HfMoSi2C4 (P3m1), -2% biaxial strain in the (0001) plane by DFT (r2SCAN) (remark: doubtful) => density of states within about 0.2 eV of the Fermi energy 0.243 states/eV per atom
monoclinic HgPSe3 (No. 12) by vdW-DF-cx (remark: doubtful: the gap is so narrow that the bands may be inverted) => electron band mass 0.13 mₑ
B2 FeCo (No. 221) by DFT-LDA (remark: doubtful: it includes the strain energy of another functional's geometry) => formation energy from the elements 0.01 eV per atom
monoclinic Ge2Sb2Se2Te3 (No. 8), biaxially strained by +4.5% in the (001) plane, cell otherwise fixed by DFT (PBE) => ⟨dNN⟩ 2.700 Å, shortest Ge–X distance (X in the first shell) 2.556 Å, longest Ge bond length in the first coordination shell 3.839 Å
orthorhombic GaSc2N3 (No. 71), +3.6% uniaxial strain parallel to [100] by PET-OMat-S (machine-learned potential) (remark: without LO-TO splitting) => maximum zone-center phonon frequency (no LO-TO splitting) 559 cm-1
orthorhombic TeMoO6 (No. 25) by DFT (PBEsol) => mean atomic volume 13.7 Å³/atom
SnIn (P4/mmm) by DFT (r2SCAN) (remark: doubtful: the k-mesh, or the interpolation on it, may be too coarse) => density of states within about 0.4 eV of the Fermi energy 0.475 states/eV per atom
TiMoSe2Te2, sheet by DFT (r2SCAN) => E_vac − EF 4.78 eV